Computed values

Formula  Space group  Case  Theory  Result
ZnSnSe3  R-3, no. 148  -  MACE-MPA-0 (machine-learned potential)  elastic tensor component C44 2.92 GPa; ν_VRH 0.329
IrCu5Al  R3m  -  hybrid DFT (HSE06)  enthalpy of formation 0.0 eV atom⁻¹
Ba2FePtO6  Fm-3m  -0.8% biaxial strain in the (110) plane  DFT (r2SCAN)  net spin moment 0.6 μB per atom
InAlB2P4  P3m1, no. 156  biaxially strained by -1.5% in the (0001) plane  vdW-DF-C09  average DOS within approximately ±0.2 eV of the Fermi level 0.146 states/eV per atom